First-principles data

wurtzite-type Ga₀.₇₅Sc₀.₂₅N with aluminum substituted on 25% of the cation sites, stress-free, one quasi-random Ga24Sc12Al12N48 cell, single domain by hybrid DFT (HSE06) (remark: the same calculation in r2SCAN+rVV10 missed its lab check) -> piezoelectric constant d33 10.0 pm/V, piezoelectric constant d31 -3.8 pm/V, piezoelectric constant d15 -2.9 pm/V, piezoelectric constant d33,f of a clamped film (along c) 6.46 pm/V
wurtzite-type AlN with magnesium substituted on 4.17% and germanium on 4.17% of the cation sites, stress-free, one quasi-random Al44Mg2Ge2N48 cell, single domain by DFT (r2SCAN) (remark: the same calculation in r2SCAN+rVV10 missed its lab check) -> piezoelectric constant d33 5.0 pm/V, piezoelectric constant d31 -2.0 pm/V, piezoelectric constant d15 -2.6 pm/V, piezoelectric constant d33,f of a clamped film (along c) 3.83 pm/V
wurtzite Ga0.75Sc0.25N with B on 16.7% of the cation sites, stress-free, one quasi-random Ga28Sc12B8N48 cell, single domain by r²SCAN+rVV10 (remark: this method missed its lab check) -> piezoelectric constant d33 9.2 pm/V, piezoelectric constant d31 -3.9 pm/V, piezoelectric constant d15 -2.5 pm/V, piezoelectric constant d33,f of a clamped film (along c) 5.52 pm/V
wurtzite-type AlN with lithium substituted on 12.5% and silicon on 25% of the cation sites, stress-free, one quasi-random Al30Si12Li6N48 cell, single domain by DFT-PBEsol (remark: the same calculation in r2SCAN+rVV10 missed its lab check) -> piezoelectric constant d33 7.0 pm/V, piezoelectric constant d31 -2.8 pm/V, piezoelectric constant d15 -2.8 pm/V, piezoelectric constant d33,f of a clamped film (along c) 5.27 pm/V
strontium-doped Hf₀.₇₅Zr₀.₂₅O₂ in the polar Pca2_1 phase, Sr on 3.12% of cation sites with compensating V_O on 1.56% of O sites, stress-free, one quasi-random Hf23Zr8SrO63 cell, single domain, axis 1 the long one and 3 along the polarization as counted from fluorite by r²SCAN+rVV10 (remark: not checked against measurements) -> piezoelectric constant d33 -2.4 pm/V, piezoelectric constant d31 -2.0 pm/V, piezoelectric constant d32 -2.8 pm/V, piezoelectric constant d15 -2.6 pm/V, piezoelectric constant d24 6.3 pm/V, piezoelectric constant d33,f of a clamped film (along c) -3.89 pm/V
titanium-doped Hf₀.₅Zr₀.₅O₂ in the polar Pca2_1 phase, Ti on 18.8% of cation sites, stress-free, one quasi-random Hf13Zr13Ti6O64 cell, single domain, axis 1 the long one and 3 along the polarization as counted from fluorite by hybrid DFT (HSE06) (remark: not checked against measurements; uncertain, as one strain is very soft) -> piezoelectric constant d33 -8.0 pm/V, piezoelectric constant d31 -45.6 pm/V, piezoelectric constant d32 -0.2 pm/V, piezoelectric constant d15 -40.7 pm/V, piezoelectric constant d24 4.2 pm/V
hexagonal wurtzite AlN with 4.17% anion-site As doping, stress-free, Al48N46As2 cell, single domain by r²SCAN+rVV10 (remark: this method missed its lab check) -> piezoelectric constant d33 4.8 pm/V, piezoelectric constant d31 -1.9 pm/V, piezoelectric constant d15 -2.6 pm/V, piezoelectric constant d33,f of a clamped film (along c) 3.78 pm/V
wurtzite-type Al₀.₇₅Sc₀.₂₅N with yttrium substituted on 2.08% of the cation sites, stress-free, one quasi-random Al35Sc12YN48 cell, single domain by hybrid DFT (HSE06) (remark: the same calculation in r2SCAN+rVV10 missed its lab check) -> piezoelectric constant d33 15.3 pm/V, piezoelectric constant d31 -5.7 pm/V, piezoelectric constant d15 -2.8 pm/V, piezoelectric constant d33,f of a clamped film (along c) 9.25 pm/V
wurtzite-type ZnO with sodium substituted on 8.33% and gallium on 8.33% of the cation sites, stress-free, one quasi-random Zn40Na4Ga4O48 cell, single domain by DFT (r2SCAN) (remark: the same calculation in r2SCAN+rVV10 missed its lab check) -> piezoelectric constant d33 13.5 pm/V, piezoelectric constant d31 -6.2 pm/V, piezoelectric constant d15 -12.6 pm/V, piezoelectric constant d33,f of a clamped film (along c) 6.78 pm/V
wurtzite-type AlN with magnesium substituted on 4.17% and tantalum on 2.08% of the cation sites, stress-free, one quasi-random Al45Mg2TaN48 cell, single domain by DFT-PBEsol (remark: the same calculation in r2SCAN+rVV10 missed its lab check) -> piezoelectric constant d33 7.2 pm/V, piezoelectric constant d31 -2.9 pm/V, piezoelectric constant d15 -3.2 pm/V, piezoelectric constant d33,f of a clamped film (along c) 5.23 pm/V
polar orthorhombic (Pca21) Hf₀.₅Zr₀.₅O₂ with Lu on 12.5% of the cation sites and Ta on 12.5% of the cation sites, stress-free, one quasi-random Hf12Zr12Lu4Ta4O64 cell, single domain, axis 1 the long one and 3 along the polarization as counted from fluorite by hybrid DFT (HSE06) (remark: not checked against measurements) -> piezoelectric constant d33 -1.7 pm/V, piezoelectric constant d31 -6.0 pm/V, piezoelectric constant d32 -1.7 pm/V, piezoelectric constant d15 -4.7 pm/V, piezoelectric constant d24 6.6 pm/V, piezoelectric constant d33,f of a clamped film (along c) -3.70 pm/V
wurtzite-type GaN with beryllium substituted on 25% and silicon on 25% of the cation sites, stress-free, one quasi-random Ga24Be12Si12N48 cell, single domain by DFT (LDA) (remark: the same calculation in r2SCAN+rVV10 missed its lab check) -> piezoelectric constant d33 2.0 pm/V, piezoelectric constant d31 -1.0 pm/V, piezoelectric constant d15 -1.8 pm/V, piezoelectric constant d33,f of a clamped film (along c) 1.56 pm/V
charge-compensated Y/Gd co-doped polar orthorhombic HfO₂ (Pca2_1) with Y on 3.12% and Gd on 3.12% of cation sites and vacancies on 1.56% of O sites, stress-free, one quasi-random Hf30YGdO63 cell, single domain, axis 1 the long one and 3 along the polarization as counted from fluorite by hybrid DFT (HSE06) (remark: not checked against measurements) -> piezoelectric constant d33 -1.7 pm/V, piezoelectric constant d31 -3.5 pm/V, piezoelectric constant d32 -1.7 pm/V, piezoelectric constant d15 -3.6 pm/V, piezoelectric constant d24 5.4 pm/V, piezoelectric constant d33,f of a clamped film (along c) -3.17 pm/V
cerium-doped Pca2_1 ZrO₂ (12.5% of cation sites) with the dopants filling neighbouring cation planes perpendicular to the polar c axis successively, stress-free, Zr28Ce4O64 cell, single domain, axis 1 the long one and 3 along the polarization as counted from fluorite by hybrid DFT (HSE06) (remark: not checked against measurements) -> piezoelectric constant d33 -1.5 pm/V, piezoelectric constant d31 -3.9 pm/V, piezoelectric constant d32 -3.1 pm/V, piezoelectric constant d15 -3.4 pm/V, piezoelectric constant d24 7.6 pm/V, piezoelectric constant d33,f of a clamped film (along c) -3.58 pm/V
wurtzite-type GaN with lutetium substituted on 25% of the cation sites, stress-free, one quasi-random Ga36Lu12N48 cell, single domain by r²SCAN+rVV10 (remark: this method missed its lab check) -> piezoelectric constant d33 9.7 pm/V, piezoelectric constant d31 -4.1 pm/V, piezoelectric constant d15 -3.9 pm/V, piezoelectric constant d33,f of a clamped film (along c) 5.89 pm/V
wurtzite-type GaN with dysprosium substituted on 8.33% of the cation sites, stress-free, one quasi-random Ga44Dy4N48 cell, single domain by DFT (LDA) (remark: the same calculation in r2SCAN+rVV10 missed its lab check) -> piezoelectric constant d33 4.8 pm/V, piezoelectric constant d31 -2.3 pm/V, piezoelectric constant d15 -3.8 pm/V, piezoelectric constant d33,f of a clamped film (along c) 3.29 pm/V
polar orthorhombic (Pca21) HfO₂ with La on 6.25% of the cation sites and Mo on 3.12% of the cation sites, stress-free, one quasi-random Hf29La2MoO64 cell, single domain, axis 1 the long one and 3 along the polarization as counted from fluorite by DFT (LDA) (remark: not checked against measurements) -> piezoelectric constant d33 -3.2 pm/V, piezoelectric constant d31 -2.7 pm/V, piezoelectric constant d32 -1.5 pm/V, piezoelectric constant d15 -2.0 pm/V, piezoelectric constant d24 8.5 pm/V, piezoelectric constant d33,f of a clamped film (along c) -4.60 pm/V
polar orthorhombic (Pca21) Hf0.5Zr0.5O2 with Ge on 6.25% of the cation sites and Ti on 6.25% of the cation sites, stress-free, one quasi-random Hf14Zr14Ge2Ti2O64 cell, single domain, axis 1 the long one and 3 along the polarization as counted from fluorite by hybrid DFT (HSE06) (remark: not checked against measurements; the polar phase is strongly distorted; uncertain, as one strain is very soft; functionals disagree widely) -> piezoelectric constant d33 -13.2 pm/V
polar orthorhombic (Pca21) HfO₂ with In on 6.25% of the cation sites and Nb on 6.25% of the cation sites, stress-free, one quasi-random Hf28In2Nb2O64 cell, single domain, axis 1 the long one and 3 along the polarization as counted from fluorite by hybrid DFT (HSE06) (remark: not checked against measurements) -> piezoelectric constant d33 -1.7 pm/V, piezoelectric constant d31 -6.0 pm/V, piezoelectric constant d32 -1.2 pm/V, piezoelectric constant d15 -4.4 pm/V, piezoelectric constant d24 5.9 pm/V, piezoelectric constant d33,f of a clamped film (along c) -3.44 pm/V
HfO₂:Ce in the polar orthorhombic phase at 6.25% cation substitution, the dopants filling adjacent (010) cation planes in turn, stress-free, Hf30Ce2O64 cell, single domain, axis 1 the long one and 3 along the polarization as counted from fluorite by hybrid DFT (HSE06) (remark: not checked against measurements) -> piezoelectric constant d33 -2.0 pm/V, piezoelectric constant d31 -3.9 pm/V, piezoelectric constant d32 -1.5 pm/V, piezoelectric constant d15 -3.3 pm/V, piezoelectric constant d24 5.6 pm/V, piezoelectric constant d33,f of a clamped film (along c) -3.56 pm/V
ytterbium-doped ZrO₂ in the polar Pca2_1 phase, Yb on 6.25% of cation sites with compensating V_O on 1.56% of O sites, stress-free, one quasi-random Zr30Yb2O63 cell, single domain, axis 1 the long one and 3 along the polarization as counted from fluorite by DFT-PBEsol (remark: not checked against measurements) -> piezoelectric constant d33 -2.2 pm/V, piezoelectric constant d31 -1.2 pm/V, piezoelectric constant d32 -3.2 pm/V, piezoelectric constant d15 -2.4 pm/V, piezoelectric constant d24 9.9 pm/V, piezoelectric constant d33,f of a clamped film (along c) -3.74 pm/V
charge-compensated Al/Y co-doped polar orthorhombic Hf₀.₅Zr₀.₅O₂ (Pca2_1) with Al on 3.12% and Y on 3.12% of cation sites and vacancies on 1.56% of O sites, stress-free, one quasi-random Hf15Zr15AlYO63 cell, single domain, axis 1 the long one and 3 along the polarization as counted from fluorite by DFT (LDA) (remark: not checked against measurements) -> piezoelectric constant d33 -3.0 pm/V, piezoelectric constant d31 -1.3 pm/V, piezoelectric constant d32 -2.3 pm/V, piezoelectric constant d15 -1.2 pm/V, piezoelectric constant d24 10.3 pm/V, piezoelectric constant d33,f of a clamped film (along c) -4.15 pm/V
wurtzite Al0.67Sc0.33N with Gd on 4.17% of the cation sites, stress-free, one quasi-random Al30Sc16Gd2N48 cell, single domain by r²SCAN+rVV10 (remark: this method missed its lab check) -> piezoelectric constant d33 25.2 pm/V, piezoelectric constant d31 -9.1 pm/V, piezoelectric constant d15 -2.6 pm/V, piezoelectric constant d33,f of a clamped film (along c) 12.98 pm/V
polar orthorhombic (Pca21) ZrO₂ with Ga on 3.12% of the cation sites and Ta on 3.12% of the cation sites, stress-free, one quasi-random Zr30GaTaO64 cell, single domain, axis 1 the long one and 3 along the polarization as counted from fluorite by DFT (LDA) (remark: not checked against measurements) -> piezoelectric constant d33 -3.4 pm/V, piezoelectric constant d31 -1.7 pm/V, piezoelectric constant d32 -3.0 pm/V, piezoelectric constant d15 -2.6 pm/V, piezoelectric constant d24 10.0 pm/V, piezoelectric constant d33,f of a clamped film (along c) -5.00 pm/V